First-principles data

crystal  method  remark  result
Ag0.5K0.5NbO3/Sr0.5Pb0.5Ti0.25Ge0.75O3, pseudomorphic on SrTiO3(001)  a dielectric-dependent hybrid + SOC  this method failed a lab check: barrier for electrons  conduction band offset of Sr0.5Pb0.5Ti0.25Ge0.75O3 with respect to Ag0.5K0.5NbO3 0.950 eV
InP0.625As0.375/Al0.125In0.875As, pseudomorphic on GaSb(110)  HSE06 + SOC  -  conduction band offset of Al0.125In0.875As with respect to InP0.625As0.375 -0.043 eV; valence band offset of InP0.625As0.375 with respect to Al0.125In0.875As -0.132 eV; calculated band gap Eg of InP0.625As0.375 0.579 eV; calculated band gap Eg of Al0.125In0.875As 0.404 eV
GaP/In0.125Ga0.875As0.5P0.5, pseudomorphic on AlAs0.0625P0.9375(001)  HSE06 + SOC  -  conduction band offset of In0.125Ga0.875As0.5P0.5 with respect to GaP 0.070 eV; valence band offset of GaP with respect to In0.125Ga0.875As0.5P0.5 -0.395 eV; calculated band gap Eg of GaP 2.112 eV; calculated band gap Eg of In0.125Ga0.875As0.5P0.5 1.787 eV
LaSc0.75Al0.25O3/BaTi0.75Hf0.25O3, pseudomorphic on LaSc0.75Al0.25O3(001)  a dielectric-dependent hybrid + SOC  this method failed a lab check: barrier for electrons  conduction band offset of BaTi0.75Hf0.25O3 with respect to LaSc0.75Al0.25O3 -2.775 eV